{"formula": "Ni16CeSi7O32", "sg": "#215", "xc": "r2SCAN+U", "atomic volume [Å³ per atom]": 9.7}
{"formula": "CoGa5B6O18 (122) surface", "sg": "#2", "case": "on: cation", "xc": "r²SCAN", "adsorption energy E_ads of H2O on a surface metal or metalloid cation [eV]": -1.67, "adsorption energy E_ads of NH3 on a surface metal or metalloid cation [eV]": -2.23, "ΔΔE_ads(H2O − NH3) at a metal/metalloid ion site [eV]": 0.56}
{"formula": "Ti3Ga2O8", "sg": "#166", "xc": "r²SCAN", "E_form [eV atom⁻¹]": -2.75}
{"formula": "Ti2KO2N (0001) surface", "sg": "#194", "xc": "r²SCAN", "work function φ [eV]": 2.71}
{"formula": "Sr3PbSe4", "sg": "I-43m", "case": "As on Se's site", "xc": "r2SCAN+rVV10, against HSE06's band edges", "dopant acceptor ionisation energy from the valence-band edge [eV]": 0.77, "depth of the defect's deepest level from the nearer band edge [eV]": 0.77}
{"formula": "Al6Au2Co5 (001) surface", "sg": "#139", "case": "slab: large", "xc": "r²SCAN", "energy of fluorine adsorption with the regularized-restored SCAN (r²SCAN) functional [eV]": 0.82}
{"formula": "Mo11CoSr12O48", "sg": "#5", "xc": "r2SCAN+U", "maximum atomic magnetic moment μ_max [μ_B]": 0.52, "μ_0M_s [T]": 0.01}
{"formula": "NaGeB3", "sg": "#38", "case": "interstitial H atom (H_i)", "xc": "r2SCAN+rVV10, against HSE06's band edges", "depth of the defect's deepest level from the nearer band edge [eV]": 0.52, "donor CTL below the CB minimum [eV]": 0.61, "H⁺ interstitial formation energy at the valence band edge [eV]": 1.42}
{"formula": "kesterite SnBeCu2Se4", "xc": "r2SCAN+rVV10", "modulus of elasticity in shear [GPa]": 31, "modulus of elasticity [GPa]": 81}
{"formula": "Au4PaSb3P8F48", "sg": "P-1", "xc": "HSE06+D3", "calculated band gap with SOC [eV]": 4.89, "D_calc [g/cc]": 4.00, "formation energy with respect to competing phases [meV/atom]": 128}
{"formula": "Co2CrV", "sg": "#225", "xc": "r²SCAN", "atomic volume [Å³ per atom]": 11.8}
{"formula": "BN", "sg": "#42", "xc": "r2SCAN+D4", "total magnetic moment per atom [μ_B/atom]": 0.00}
{"formula": "Ag2Ba8As2Se3S (112) surface", "sg": "#115", "xc": "r²SCAN", "remark": "perhaps lowered by a distortion", "specific surface energy [J m-2]": 0.62}
{"formula": "Sc2Sr3O5Te", "sg": "#123", "xc": "r²SCAN", "atomic volume [Å³ per atom]": 17.3}
{"formula": "Cd6GeTe8", "sg": "F-43m", "xc": "HSE06", "remark": "without spin-orbit coupling", "calculated VBM–CBM gap [eV]": 0.18}
{"formula": "ZnSc2Ga2O7", "sg": "P63mc", "xc": "r²SCAN", "total magnetic moment per atom [μ_B/atom]": 0.00}